## orthorhombic Pb2CdSeTe2 in Imm2
PET-OMat-S (machine-learned potential) results
formation enthalpy: -0.41 eV per atom

## orthorhombic NiCd in Pnma
SevenNet-0 (machine-learned potential) results
formation enthalpy: 0.06 eV per atom

## monoclinic InGa2NAs2 in Cm
PET-OMAD-S (machine-learned potential) results
formation enthalpy: -0.15 eV per atom

## tetragonal TiPt3 in I4/mmm
RPA@r²SCAN results
formation enthalpy: -0.85 eV per atom

## orthorhombic In3GaN3Sb in Pmm2
HSE06 results
formation enthalpy: 0.16 eV per atom

## Cu2ZnSnSe2S2 in P-421m, 2 + 2 superlattice
PBEsol results
formation enthalpy: -0.42 eV per atom

## monoclinic BeCdSeTe in Cc
PBEsol results
formation enthalpy: -0.49 eV per atom

## SnC3Si6 in Cm
LAK results
remark: doubtful: it includes the strain energy of another functional's geometry
formation enthalpy: 0.37 eV per atom